Calculated properties

Calculations on VNbCSi (space group R3m) (on the lattice of TiNbCSi) with vdW-DF2 yield a density of states within about 0.2 eV of the Fermi level of 0.925 states/eV per atom and a mean Fermi velocity of 3.388 10⁵ m/s. With GGA-PBEsol, we obtain for Cu₇Zn (space group P2/m) a density of states within about 0.2 eV of the Fermi level of 0.320 states/eV per atom.